Calculated properties

Al on Hf's site next to La on Hf's site in HfZrO4 [Pc] (polar orthorhombic phase, Hf and Zr in alternate (001) planes, charge -1, spin 1/2, about C1 symmetry, nucleus: Zr with 7 O at 2.06 to 2.29 Å, 3.55 Å from the atom with the most spin) was studied in HSE06 (remark: this charge is never the stable one; the isotropic part is numerically unsure by about 3 MHz; the isotropic part lacks core polarization), where its ⁹¹Zr principal hyperfine coupling constant of smallest magnitude equals 2.89 MHz, its A(⁹¹Zr) principal value (middle in magnitude) equals 4.11 MHz and its largest-magnitude principal value of the ⁹¹Zr hyperfine tensor equals 4.32 MHz.
Within HSE06, C on O's site next to Zr on Hf's site in HfO2 [Pca21] (charge +1, spin 1/2, on the O site with 4 Hf at a mean 2.18 Å, about C1 symmetry, nucleus: Zr with 7 O at 1.97 to 2.80 Å and 1 C at 2.25 Å, part of the defect, 2.25 Å from the atom with the most spin) (remark: the isotropic part is numerically unsure by about 3 MHz; the electron may be partly the host's own; the isotropic part lacks core polarization) is found to have a ⁹¹Zr principal hyperfine coupling constant of smallest magnitude of 5.62 MHz, an A(⁹¹Zr) principal value (middle in magnitude) of 6.80 MHz and a largest-magnitude principal value of the ⁹¹Zr hyperfine tensor of 7.32 MHz.